the Σ11 (113)[1-10] symmetric tilt grain boundary in fcc Cu
functional: RPBE
remark: not checked against measurements
work of separation, W_sep: 2.40 J/m^2

surface reaction AlBr(ads) + H(ads) → Al(ads) + HBr(ads) on Mo(111)
functional: optB88-vdW//rev-vdW-DF2
remark: this method puts whole depositions too far uphill
reaction energy at infinite separation of the adsorbed species: 2.01 eV

W [Im-3m], interstitial N at the 1/2⟨111⟩ 71° mixed dislocation, dislocation with b = 1/2⟨111⟩ lying along ⟨111⟩ in the (110) slip plane, defect–image distance 8.2 Å along the line
functional: DFT-PBEsol
remark: the same calculation in r2SCAN missed its lab check
E_b to the dislocation, positive if attractive: 2.10 eV

amorphous InGaZnO4 with a low mass density of 4.75 g cm⁻³, Ga atom (bonded to 4 O; 2.46 Å from the defect) at interstitial H (charge +1; as a hydroxyl; nearest metals Ga at 2.5 Å, Ga at 2.5 Å, Zn at 2.6 Å, In at 2.9 Å and In at 3.2 Å)
functional: HSE06 on r2SCAN geometries
remark: such values missed their lab check; a learned potential made the glass; the structure isn't a minimum in HSE06
C_Q (e²qQ/h) of ⁷¹Ga: -14.6 MHz

amorphous phase of In-Ga-Zn-O with 3:1:1 cation stoichiometry, O atom (bonded to 3 In and 1 Zn; 2.89 Å from the defect) at interstitial H (charge -1; as H on metal; nearest metals Zn at 1.7 Å, In at 1.9 Å, Zn at 2.5 Å, Ga at 3.0 Å and In at 3.1 Å)
functional: DFT (r2SCAN)
remark: not checked against measurements; a learned potential made the glass; usually not the lowest form at this charge; without the cell's charged background, about 0.2 eV higher per unit of positive charge; with the core hole its sign may differ
O 1s BE shift (initial state only) vs. mean O BE of the defect-free film: 0.30 eV
O 1s binding energy shift in the initial-state approximation, relative to the same atom without the defect: -0.06 eV

tetragonal (P42/nmc) ZrO2 with Sn on 18.8% of the cation sites, stress-free, one quasi-random Zr26Sn6O64 cell
functional: hybrid DFT (HSE06)
remark: not checked against measurements; the tetragonal cell is distorted, and is tetragonal only on average
minimum pseudocubic lattice parameter: 5.083 Å
second-longest pseudocubic lattice parameter: 5.083 Å
longest pseudocubic lattice parameter: 5.278 Å

formation of IrH(Me-amd)(NH2)(CO)2 from Ir(Me-amd)(CO)2 and NH3 by gas-phase oxidative addition, Me-amd: N,N'-dimethylacetamidinate
functional: transition-state theory with Eckart tunneling on PBE0-D3(BJ)//ωB97X-D3(BJ)
remark: the same calculation in ωB97M-V missed its lab check on rates; may be far slower at low pressure
log10 rate constant (cm3 molecule-1 s-1, 100 °C, high-P limit): -33.7
log10 rate constant (cm3 molecule-1 s-1, 200 °C, high-P limit): -29.6
log10 rate constant (cm3 molecule-1 s-1, 300 °C, high-P limit): -26.8
log10 rate constant (cm3 molecule-1 s-1, 400 °C, high-P limit): -24.7

gas-phase proton-transfer reaction Ga(CH3)3 + HCl → Ga(CH3)2Cl + CH4
functional: PW6B95-D3(BJ)//ωB97X-D3(BJ)
remark: the same calculation in ωB97M-V missed its lab check on activation energies
singlet TS enthalpy relative to isolated reactants (T = 298 K): 13.7 kJ mol⁻¹

bare α-quartz SiO2(0001), closed by siloxane bridges, reaction H2O → OH* + H* (dissociative adsorption), 1.44 nm² cell
functional: r2SCAN+rVV10
remark: the saddle covers only part of the step; charges from the smooth valence density
total Bader charge of the atoms that came from the gas (at the transition state): -0.06 e

F on O's site in a stack of amorphous Ta2O5 between TiN(001) electrodes, 2.0 Å from the electrode's outer plane at interface 1, at a site bonded to 2 Ta + 1 Ti, 8.6×10¹³ per cm²
functional: hybrid DFT (HSE06)
remark: one site in one model; includes another atom's leaving its site
defect-to-electrode electron transfer (Bader charge analysis): 0.39
Bader charge on F: -0.81 e

an intermediate of the gas-phase ligand exchange MoOCl4 + AlH3 → MoH(O)Cl3 + AlH2Cl, singlet, with both the old and the new bonds
functional: PBE0-D3(BJ)//ωB97X-D3(BJ) (ωB97X-V for some structures)
remark: not checked against measurements
enthalpy relative to the separated reactants at 298 K: -94.3 kJ mol⁻¹

amorphous phase of In-Ga-Zn-O with 10:1:1 cation stoichiometry, In atom (bonded to 5 O; 3.21 Å from the defect) at interstitial H (charge +1; as a hydroxyl; nearest metals In at 2.6 Å, In at 2.7 Å, In at 2.8 Å, Ga at 3.0 Å and In at 3.2 Å)
functional: DFT (r2SCAN)
remark: not checked against measurements; a learned potential made the glass; without the cell's charged background, about 0.2 eV higher per unit of positive charge; with the core hole its sign may differ
In 1s BE shift (initial state only) vs. mean In BE of the defect-free film: -0.01 eV
In 1s binding energy shift in the initial-state approximation, relative to the same atom without the defect: 0.13 eV

isolated slab with 5 metal-atom layers built from bulk Fm-3m ZrO2 in the (111) orientation, at -3% biaxial strain, bare, held to its symmetry
functional: one-shot HSE06 on r2SCAN+rVV10 orbitals and geometries
remark: not checked against measurements; keeps its phase only while its symmetry is held
surface energy σ (mean of both faces, relative to the equally strained crystal): 0.67 J/m^2
E − E_bulk(monoclinic P21/c, unstrained): 405.8 meV per cation

amorphous Al2O3 with 7.2 F per nm², reaction Al* + 3 F* + 2 Zn(C2H5)2(g) → Al vacancy + AlF(C2H5)2(g) + 2 ZnF(C2H5)(g) at a top Al atom (originally bonded to 2 O and 2 F), 1.11 nm² cell
functional: HSE06-D3(BJ)//r2SCAN+rVV10
remark: r2SCAN+rVV10 missed its lab check on which materials etch; one patch of a glass that a learned potential made; the surface is metastable, as it has a lower form
overall ΔE per removed atom: 4.52 eV

h-BN, substitutional Be on the B site (Be_B)
functional: DD-RSH-CAM
remark: a lower state may be missing; this method missed its lab check
transition level ε(+1/0) measured from the VBM: 0.39 eV
transition level ε(+1/0) measured down from the CBM: 6.34 eV
transition level ε(0/-1) measured from the VBM: 1.49 eV
transition level ε(0/-1) measured down from the CBM: 5.24 eV
experiment: BN (cubic (zincblende), F-43m): defect level above the valence band = 0.23 eV (single crystal, for Be, acceptor, activation energy from electrical properties); BN (cubic, F-43m): defect level above the valence band = 0.23 eV (single crystal, for Be, 298 to 873 K, acceptor, activation energy from resistance slope, resistance vs temperature)

gas-phase reaction RhCp(chd) + NH3 → Rh(NH2)(chd) + CpH, chd: 1,3-cyclohexadiene
functional: r2SCAN-D4//PBE0-D3(BJ)
remark: not checked against measurements
ΔH(298 K) of reaction: 189.6 kJ mol⁻¹

amorphous phase of In-Ga-Zn-O with 4:2:3 cation stoichiometry, Ga atom (bonded to 4 O; 3.02 Å from the defect) at an O vacancy holding one H (charge +1; as H on metal; the missing O was bonded to 3 In; nearest metals In at 2.0 Å, In at 2.2 Å, In at 2.2 Å, Ga at 3.0 Å and Zn at 3.1 Å)
functional: LAK on r2SCAN geometries
remark: such values missed their lab check; a learned potential made the glass
C_Q (e²qQ/h) of ⁷¹Ga: 13.0 MHz

amorphous phase of In-Ga-Zn-O with 1:1:4 cation stoichiometry, O atom (neighbours Zn at 1.93 Å (which has 3 O), Zn at 1.94 Å (4 O), Zn at 1.98 Å (4 O), Zn at 2.00 Å (5 O); H at 2.22 Å; 2.22 Å from the defect) at an O vacancy holding two H (charge +1; as two H on metals; the missing O was bonded to 1 In and 3 Zn; nearest metals Zn at 1.8 Å, Zn at 1.9 Å, Zn at 2.1 Å, In at 2.6 Å and Ga at 3.2 Å)
functional: LAK on r2SCAN geometries
remark: a learned potential made the glass; this form is never the stable one in HSE06
s contribution to the local spin moment in the PAW sphere: 0.006 electrons
p-projected spin density integrated over the atomic PAW sphere: 0.156 electrons

AlRu [Pm-3m], free-standing 1.81 nm thick (111) film, 21-layer slab, Al-terminated on both sides
functional: RPBE on rescaled r2SCAN geometries
remark: this method missed its lab check on elements' work functions
work function Φ: 4.37 eV

clean Si(100)-p(2×2) surface with asymmetric dimers, B atom (in BCl2; bonded to 2 Cl, and to Si of the surface) of reacted BCl3 (split into BCl2 (on Si) and Cl (on Si)), adsorption density 0.85 nm⁻²
functional: PBEsol ΔSCF on r2SCAN+rVV10 geometries
remark: its lab check passed, but had no case like this; other products may be lower; less sure, as electrons probably drifted into a level that the hole pulls down
BE(B 1s) relative to E_vac of the surface prior to adsorption (single-line experimental calibration): 196.21 eV

Si on C's site near the interface of SiO2 on the polar faces of 4H-SiC, 1.1 Å into the 4H-SiC from interface 1, the Si face, (0001), of 4H-SiC against SiO2, at a site bonded to 4 Si
functional: DFT (r2SCAN)
remark: one site in one model; one charge is only metastable; the same calculation in HSE06 missed its lab check
thermodynamic transition level ε(+2/+1) relative to the 4H-SiC valence band maximum: -0.67 eV
thermodynamic transition level ε(+1/0) relative to the 4H-SiC valence band maximum: -0.08 eV

Ta_5 on clean β-Mo2N(001), best structure from the search, no reaction with the substrate
functional: r2SCAN+rVV10
remark: this method missed its lab check; rests on an intact structure that is metastable against reacting with the surface; the slab's magnetism may be an artefact
E_b/n relative to isolated adatoms (positive = attractive): 0.87 eV
ΔE for detaching one adatom to infinite separation on the surface: 1.00 eV
E_form per atom (vs. bulk metal): 1.15 eV
binding energy per atom relative to free atoms (positive = bound): 7.15 eV
ΔE of fission into supported clusters of size 3 and 2: 2.21 eV

interstitial O in amorphous In-Ga-Zn oxide (In:Ga:Zn = 2:3:1), at a site where it rests at charge 0 as a peroxide ion, with O bonded to In at 2.13 Å, In at 2.19 Å, and O bonded to Ga at 2.00 Å, Zn at 2.01 Å
functional: DFT (r2SCAN)
remark: a learned potential made the glass; not checked against measurements, and a related check on crystals missed; a single hole may be bound too weakly; one site in one model
effective U parameter (correlation energy): -0.96 eV

Ge + La system (two neutral atoms in free space), lowest of the calculated electronic states
functional: scalar-relativistic r2SCAN
energy gap between the two lowest electronic configurations found at 0.4 Å: 0.24 eV
energy gap between the two lowest electronic configurations found at 0.5 Å: 0.38 eV
energy gap between the two lowest electronic configurations found at 0.6 Å: 0.52 eV
energy gap between the two lowest electronic configurations found at 0.8 Å: 0.01 eV
energy gap between the two lowest electronic configurations found at 1.2 Å: 0.82 eV
energy gap between the two lowest electronic configurations found at 1.3 Å: 0.40 eV